We ran PBEsol on HSE06 geometries on the model's 32 In atoms bonded to four P in the InP in a stack of coherent epitaxial film of In<sub>0.5</sub>Ga<sub>0.5</sub>As on the (001) surface of InP (remark: atoms' shifts narrowly missed their lab check; one small model of the interface; the alloy is an ordered stand-in; includes this model's interface dipole) and found that its avg. initial-state In 3d CLS vs. mean BE in the In<sub>0.5</sub>Ga<sub>0.5</sub>As interior is 0.05 eV, its minimum initial-state In 3d core-level shift relative to the mean line inside the In<sub>0.5</sub>Ga<sub>0.5</sub>As is 0.03 eV and its highest initial-state contribution to the In 3d XPS shift from the mean line inside the In<sub>0.5</sub>Ga<sub>0.5</sub>As is 0.07 eV.

We ran optB88-vdW//rev-vdW-DF2 on the bond scission of adsorbed CNH that gives CN* and H* on molybdenum (111) (remark: not checked against measurements) and found that its reaction energy with each species adsorbed separately is -0.62 eV.